Within r2SCAN+rVV10, perovskite BaTiO3 with 1 La for Ba and 1 Ga for Ti in 8 formula units (one quasi-random cell, stress-free, space group R3m) (remark: not checked against measurements) is found to have a mean bond length of Ga of 2.030 Å, a shortest bond of Ga of 2.022 Å, an effective coordination number of Ga of 6, a largest displacement of Ga from its ideal site of 0.05 Å and a largest displacement of O from its ideal site of 0.09 Å.